DFT results

formula, symmetry, case, method, remark, A_iso(⁶⁹Ga) [MHz], Ga-69 dipolar hyperfine constant A_dip (A∥ = A_iso + 2A_dip) [MHz]
hexagonal gallium(III) nitride, -, "complex of O at the N position and a vacancy on the Ga sublattice, charge +1, spin 3/2, about Cs symmetry, nucleus: Ga with 4 N at 1.93 to 1.94 Å, 1.93 Å from the atom with the most spin, mean of 2 alike, the higher in isotropic coupling's size of 2 such", PBEsol on HSE06 geometries, a state with opposed spins is lower; the ground state is unsure; the isotropic part lacks core polarization, -31.1, -0.77
beta-gallia, -, "complex of Ge at the Ga position and a vacancy on the Ga sublattice, charge -1, spin 1/2, on the Ga site with 4 O at a mean 1.84 Å and the Ga site with 4 O at a mean 1.84 Å, about Cs symmetry, nucleus: Ga with 6 O at 1.91 to 2.12 Å, 2.01 Å from the atom with the most spin", r²SCAN on HSE06 geometries, this charge is never the stable one; the isotropic part lacks core polarization; in a test radical the isotropic part was over 25% off the all-electron value, -82.8, 0.44
IGZO (InGaZnO4), P2/m, "F at an interstitial site, Ga and Zn ordered in rows, charge 0, spin 1/2, about Cs symmetry, nucleus: Ga with 5 O at 1.94 to 2.11 Å and 1 F at 2.03 Å, 4.26 Å from the atom with the most spin", hybrid DFT (HSE06), the isotropic part lacks core polarization, -7.77, 0.44